Calculated properties

rhombohedral Sn3Te4 (R-3m, No. 166)
functional: Boltzmann equation in the hybrid HSE06+D3
remark: without scattering by electrons; metallic, and in good metals electrons carry most of the heat; the lattice part leaves out scattering by electrons, so may be too high
ratio of the best direction's lattice thermal conductivity to the worst's at 300 K by the Boltzmann equation in HSE06: 2.11
lattice thermal conductivity in its worst direction at 300 K by the Boltzmann equation in HSE06: 1.20 W/(m K)
mean lattice thermal conductivity in HSE06 at 300 K: 2.1 W/(m K)

orthorhombic perovskite ScVO3
functional: Boltzmann equation in the hybrid HSE06
remark: without scattering by spins
ratio of the best direction's lattice thermal conductivity to the worst's at 300 K by the Boltzmann equation in HSE06: 1.30
lattice thermal conductivity in its worst direction at 300 K by the Boltzmann equation in HSE06: 4.12 W/(m K)
mean lattice thermal conductivity at 300 K by the Boltzmann equation in HSE06: 4.59 W/(m K)
mean lattice thermal conductivity in HSE06 at 300 K in grains of 50 nm: 3.4 W/(m K)

double perovskite Ba2MnWO6 (Fm-3m)
functional: Boltzmann equation in the hybrid HSE06
remark: without scattering by spins
ratio of the best direction's lattice thermal conductivity to the worst's at 300 K by the Boltzmann equation in HSE06: 1.00
lattice thermal conductivity in its worst direction at 300 K by the Boltzmann equation in HSE06: 3.77 W/(m K)
mean lattice thermal conductivity in HSE06 at 300 K: 3.77 W/(m K)